Simulation summary

| compound | space group | method | remark | magnetic moment [μB/atom] |
|---|---|---|---|---|
| Rb₂CdF₄ | I4/mmm, no. 139 | r2SCAN | - | 0.0 |
| Ho₃Pd₄Ge₄ | Immm, no. 71 | r2SCAN | 4f moments left out | 0.0 |